{"formula": "fluorinated anatase TiO2(001), with 4.7 terminal F per nm²", "case": "etch step HCl(g) → Cl (on 1 Ti) + H (on 1 O) (HCl splitting its H-Cl bond, starting over Ti and O), 1.28 nm² cell", "xc": "RPBE//r2SCAN+rVV10", "remark": "not checked against measurements", "ΔE‡ relative to the adsorbed state [eV]": 0.23, "ETS relative to the separated reactants [eV]": 0.63, "transition-state energy relative to the final state, ETS − EFS [eV]": 0.39, "Ea,overall (largest rise from any state to a later one) [eV]": 0.63}
{"formula": "amorphous SiO2 with 4.1 × 10¹⁴ F atoms/cm²", "case": "etch step (*O)2SiF2 + CF3(g) → (*O)SiF2(CF3) + *O• (CF3• breaking the Si-O back bond, from the Si side), at a site with one Si that starts bonded to F at 1.56, F at 1.58, O at 1.60 and O at 1.61 Å, whose 1.61 Å bond breaks, 1.45 nm² cell", "xc": "r2SCAN+rVV10", "remark": "this method missed its lab check on barriers; a lower path may exist; one patch of a glass that a learned potential made; one site of one small amorphous model; semilocal DFT tends to lower or remove radicals' barriers; the surface is metastable, as it has a lower form", "intrinsic activation barrier (referenced to the adsorbed reactants) [eV]": 2.72, "ETS (relative to separated reactants) [eV]": 2.53, "back-reaction barrier [eV]": 0.05, "overall activation barrier ΔE‡ (largest uphill difference between any state and a subsequent one) [eV]": 2.72}
{"formula": "otherwise H-covered Si(001)-2×1", "case": "reaction BH3(g) → BH2* + H* (dissociative adsorption) at the two atoms of one dimer (bare Ge and bare Ge), 2.36 nm² cell", "xc": "r2SCAN+rVV10", "remark": "this method missed its lab check on barriers", "transition-state energy relative to the adsorbed state [eV]": 0.06, "TS energy vs. separated reactants [eV]": -1.60, "reverse barrier height Eb,rev [eV]": 0.21}
{"formula": "AlN(10-10) surface passivated with one fluorine atom on every top-layer aluminum and one hydrogen atom on every top-layer nitrogen", "case": "etch step *AlF + HCl(g) → *AlF-Cl + H (on 1 N) (HCl splitting its H-Cl bond), 0.93 nm² cell", "xc": "RPBE//r2SCAN+rVV10", "remark": "not checked against measurements; a higher saddle may lie on the way", "intrinsic activation barrier (referenced to the adsorbed reactants) [eV]": 2.54, "ETS (relative to separated reactants) [eV]": 2.54, "back-reaction barrier [eV]": 1.18}
{"formula": "β-Si3N4(0001) surface with 6.0 NH2 and 6.0 NH groups per nm²", "case": "etch step (*N)2(*NH)SiF + FNO(g) → (*N)2SiF2 + *NH(NO) (FNO breaking the Si-N back bond (to *NH)), 1.50 nm² cell", "xc": "r2SCAN+rVV10", "remark": "this method missed its lab check on barriers; a lower path may exist", "ΔE‡ relative to the adsorbed state [eV]": 1.41, "ETS relative to the separated reactants [eV]": 1.04, "transition-state energy relative to the final state, ETS − EFS [eV]": 0.36, "Ea,overall (largest rise from any state to a later one) [eV]": 1.41}
{"formula": "amorphous HfO2 surface bearing 6.7 OH groups per nm²", "case": "reaction MoO2Cl2 → MoO2Cl* + Cl*, 1.19 nm² cell", "xc": "optB88-vdW//r2SCAN+rVV10", "remark": "r2SCAN+rVV10 missed its lab check on barriers; a higher saddle may lie on the way; one patch of a glass that a learned potential made; other bonds change too; the saddle may be that of another motion", "ΔE‡ (from the adsorbed state) [eV]": 0.18, "apparent activation energy relative to the separated reactants [eV]": -1.52}
{"formula": "Si(100)-(2×1), with one H on each dimer atom", "case": "etch step (*Si)SiH3 + *Si-H → *Si-*Si + SiH4(g), where the two that stay were already bonded before the step (SiH4 leaving, with a neighbour's H; once the site has reacted with 2 H2), 1.18 nm² cell", "xc": "HSE06-D3(BJ)//r2SCAN+rVV10 with a ωB97M-V cluster correction", "remark": "r2SCAN+rVV10 missed its lab check on barriers; a lower path may exist", "kinetic barrier [eV]": 2.10, "ETS − E_products(ads) [eV]": 0.40}
{"formula": "α-Al2O3(0001), hydroxylated, 15.3 bridging OH groups/nm²", "case": "reaction O-H* + (O)2MoF4* → (O)3MoF3* + HF (later ligand exchange; following O-H* + MoF6 → O-MoF5* + HF and then O-H* + O-MoF5* → (O)2MoF4* + HF; the grafted Mo is bonded to two O and one OH of the surface), 1.37 nm² cell", "xc": "RPBE//r2SCAN+rVV10", "remark": "r2SCAN+rVV10 missed its lab check on barriers", "ΔE‡ [eV]": 0.61, "barrier for the back reaction of the adsorbed products [eV]": 0.44, "overall energy barrier including desorption (largest rise from any state to a later one) [eV]": 0.61}
{"formula": "clean tungsten (110) surface", "case": "reaction SiMe3(NHSiMe3) → hmds* + H* (by N-H scission; SiMe3(NHSiMe3) = hexamethyldisilazane), 1.13 nm² cell", "xc": "rev-vdW-DF2//r2SCAN+rVV10", "remark": "r2SCAN+rVV10 missed its lab check on barriers", "ΔE‡ (from the adsorbed state) [eV]": 0.67, "apparent activation energy relative to the separated reactants [eV]": -0.07}
{"formula": "clean platinum (111) surface", "case": "reaction MoCl5 → MoCl4* + Cl* at a full inhibitor layer of (dimethylamino)trimethylsilane (bound by SiMe3(NMe2) → SiC5H14N* + ½ H2; 1.8 per nm²), less one molecule per cell,, 1.67 nm² cell", "xc": "optB88-vdW//r2SCAN+rVV10", "remark": "not checked against measurements; an unconfirmed saddle; its electronic state is in doubt", "ΔE‡ (from the adsorbed state) [eV]": 0.11}
{"formula": "H-covered Ge(001)-2×1, with one Ga atom as the first atom's partner in its dimer", "case": "reaction H* + H* → H2(g) (recombinative desorption) at neighbouring atoms of two dimers in one row (Ge-H and Ge-H), no H on Ga, 2.56 nm² cell", "xc": "HSE06-D3(BJ)//r2SCAN+rVV10", "remark": "r2SCAN+rVV10 missed its lab check on barriers", "ΔE‡ [eV]": 1.71, "barrier for the back reaction of the adsorbed products [eV]": 0.29}
{"formula": "bare rutile SnO2(110)", "case": "reaction SiMe3(NMe2) → SiMe3* + NMe2* (dissociative adsorption), 1.29 nm² cell", "xc": "RPBE//r2SCAN+rVV10", "remark": "r2SCAN+rVV10 missed its lab check on barriers; a spin crossing wasn't calculated; sensitive to the slab's thickness; the path was followed in a higher electronic state", "transition-state energy relative to the adsorbed state [eV]": 0.79, "TS energy vs. separated reactants [eV]": 1.12, "Ea,overall (largest energy increase from any state to a later one) [eV]": 1.12}
{"formula": "clean GaSb(110) surface", "case": "reaction As (adatom) + Sb (top layer) → As (top layer) + Sb (adatom) (an adatom's exchange into the top layer), 1.58 nm² cell", "xc": "RPBE//r2SCAN+rVV10", "remark": "not checked against measurements; a lower path may exist", "ΔE‡ [eV]": 0.63, "reverse barrier height Eb,rev [eV]": 0.89, "Ea,overall (largest energy increase from any state to a later one) [eV]": 0.75}
{"formula": "clean copper (111) surface", "case": "reaction nPrCOOH → C4H7O2* + H* (by O-H scission; nPrCOOH = butanoic acid), 0.88 nm² cell", "xc": "rev-vdW-DF2//r2SCAN+rVV10", "remark": "r2SCAN+rVV10 missed its lab check on barriers", "ΔE‡ (from the adsorbed state) [eV]": 0.73, "apparent activation energy relative to the separated reactants [eV]": 0.14}
{"formula": "otherwise adsorbate-free Ge(001)-2×1 at +1.5% in-plane strain", "case": "reaction H* + H* → H2(g) (recombinative desorption) at neighbouring atoms of two dimers in one row (Ge-H and Ge-H), 2.64 nm² cell", "xc": "HSE06-D3(BJ)//r2SCAN+rVV10", "remark": "r2SCAN+rVV10 missed its lab check on barriers", "ΔE‡ [eV]": 1.66, "barrier for the back reaction of the adsorbed products [eV]": 0.77}
{"formula": "clean (110) surface of RuAl", "case": "etch step NF3(g) → F (on 1 Ru) + NF2 (on 1 Ru) (NF3 breaking its N-F bond), 1.00 nm² cell", "xc": "r2SCAN+rVV10", "remark": "not checked against measurements; no saddle was found; r2SCAN+rVV10's magnetism here may be an artefact", "activation barrier relative to the initial state [eV]": 0.00}
{"formula": "adsorbate-free Rh(111)", "case": "reaction AlMe2* → AlMe* + Me* (further dissociation; following AlMe3 → AlMe2* + Me*; the grafted Al is bonded to three Rh of the surface), 0.99 nm² cell", "xc": "rev-vdW-DF2//r2SCAN+rVV10", "remark": "not checked against measurements; its electronic state is in doubt; r2SCAN+rVV10's magnetism here may be an artefact", "ΔE‡ [eV]": 0.01, "reverse barrier height Eb,rev [eV]": 0.04}
{"formula": "TiN(111), with a full layer of O in the places of the next N, and H on one O in three", "case": "reaction H2 → H* + H*, 0.93 nm² cell", "xc": "RPBE//r2SCAN+rVV10", "remark": "r2SCAN+rVV10 missed its lab check on barriers", "ΔE‡ (from the adsorbed state) [eV]": 2.92, "apparent activation energy relative to the separated reactants [eV]": 2.92}
{"formula": "wurtzite-structure (B4) CoO(0001) with 5.7 bridging OH per nm², standing in for the native oxide of cobalt", "case": "reaction O-H* + Ru(EtCp)2 → O-Ru(EtCp)* + EtCpH (Ru(EtCp)2 = bis(ethylcyclopentadienyl)ruthenium), 1.40 nm² cell", "xc": "optB88-vdW//r2SCAN+rVV10", "remark": "r2SCAN+rVV10 missed its lab check on barriers; this method nearly closes the oxide's gap", "ΔE‡ (from the adsorbed state) [eV]": 1.74, "apparent activation energy relative to the separated reactants [eV]": 0.63}
{"formula": "bare Mo(110)", "case": "reaction thiophene → C4H4S* (with its ring open), 1.12 nm² cell", "xc": "rev-vdW-DF2//r2SCAN+rVV10", "remark": "r2SCAN+rVV10 missed its lab check on barriers; the saddle may be that of another motion", "ΔE‡ (from the adsorbed state) [eV]": 0.05, "apparent activation energy relative to the separated reactants [eV]": -2.58}
{"formula": "a-Si2N2O (1.7 NH2 nm⁻², 3.4 OH nm⁻², 3.4 NH nm⁻²)", "case": "etch step (*NH)2(*O)SiF + H2O(g) → (*NH)(*O)SiF(OH) + *NH2 (H2O breaking the Si-N back bond), at the Si that starts bonded to F at 1.59, O at 1.64, N at 1.69 and N at 1.71 Å, whose 1.71 Å bond breaks, 1.18 nm² cell", "xc": "HSE06-D3(BJ)//r2SCAN+rVV10", "remark": "r2SCAN+rVV10 missed its lab check on barriers; its edge-sharing tetrahedra may be unusually reactive; one patch of a glass that a learned potential made; one site of one small amorphous model; the surface is metastable, as it has a lower form", "intrinsic activation barrier (referenced to the adsorbed reactants) [eV]": 1.45, "ETS (relative to separated reactants) [eV]": 0.92, "back-reaction barrier [eV]": 1.83}
{"formula": "α-AlF3(01-12), six-coordinated site", "case": "ligand transfer F* + AlCl(CH3)2 → Cl* + AlF(CH3)2, which hands Cl to a top Al atom (originally bonded to 6 F), 1.92 nm² cell", "xc": "HSE06-D3(BJ)//r2SCAN+rVV10", "remark": "r2SCAN+rVV10 missed its lab check on barriers; a higher saddle may lie on the way; a lower path may exist", "ΔE‡ relative to the adsorbed state [eV]": 1.32, "ETS relative to the separated reactants [eV]": -0.83, "ETS − E_products(ads) [eV]": 1.78, "overall barrier including desorption (largest rise from any state to a later one) [eV]": 2.71}
{"formula": "zinc-blende ZnS(110), with one H2S for each top Zn, a third of them split into SH and H", "case": "reaction S-H* + Hf(NMe2)4 → S-Hf(NMe2)3* + HNMe2 (first ligand exchange), 1.22 nm² cell", "xc": "r2SCAN+rVV10", "remark": "this method missed its lab check on barriers; no saddle was found; the barrier from the intact adsorbed state is unknown; the reference surface relaxed to a lower form", "activation barrier from the start of the path [eV]": 0.00, "overall energy barrier including desorption (largest rise from any state to a later one) [eV]": 0.66}
{"formula": "otherwise clean Si(001)-2×1 with one As atom at the other end of the first atom's dimer", "case": "reaction Cl* + H* → HCl(g) (recombinative desorption) at neighbouring atoms of two dimers in one row (Si-Cl and Si-H), 2.36 nm² cell", "xc": "RPBE//r2SCAN+rVV10", "remark": "r2SCAN+rVV10 missed its lab check on barriers; the saddle may be that of another motion", "ΔE‡ [eV]": 2.74}
{"formula": "fluorinated wz-ZnO(10-10), 11.9 F nm⁻²", "case": "ligand transfer F* + HCl → Cl* + HF, which hands Cl to a top Zn atom (originally bonded to 4 F and 1 O), 1.34 nm² cell", "xc": "rev-vdW-DF2//r2SCAN+rVV10", "remark": "r2SCAN+rVV10 missed its lab check on barriers; the surface is metastable, as it has a lower form", "ΔE‡ relative to the adsorbed state [eV]": 0.10, "ETS relative to the separated reactants [eV]": -0.18, "ETS − E_products(ads) [eV]": 0.22}
{"formula": "H-terminated InP(001)-(2×2)", "case": "reaction InCH3(g) + H* → InH(CH3)* (insertion in a surface bond) at a surface P atom, one H on each dimer, 1.39 nm² cell", "xc": "rev-vdW-DF2//r2SCAN+rVV10", "remark": "not checked against measurements; a lower path may exist", "transition-state energy relative to the adsorbed state [eV]": 0.73, "TS energy vs. separated reactants [eV]": 0.01, "reverse barrier height Eb,rev [eV]": 1.00}